Simulation summary

| Crystal | Symmetry | Functional | Result |
|---|---|---|---|
| Ni2MgY2 | P4/mbm | r2SCAN | field gradient Vzz (Y) 4.50 ×10²¹ V/m²; field gradient's asymmetry (Y) 0.09; field gradient Vzz (Mg) 0.82 ×10²¹ V/m²; field gradient's asymmetry (Mg) 0.00; quadrupole coupling size (Mg) 3.92 MHz; highest NQR line (Mg) 1.18 MHz |
| SnZnCu2S4 | P-42c | r2SCAN | distance to the next valence band 0.00 eV |
| TiMnO3 | R-3c | r2SCAN+U | hole mass (in the ab plane) 6.1 m_e; hole mass (along c) 6.6 m_e |
| IrLa4Te2Se | P2/m | r2SCAN+rVV10 | unscreened plasma energy of free electrons 2.30 eV; least unscreened plasma energy over polarisations 1.84 eV; lowest plasmon 13.43 eV; sunlight absorbed by an opaque piece 65 %; daylight through a 10 nm film 56 %; width of hyperbolic range 0.00 eV |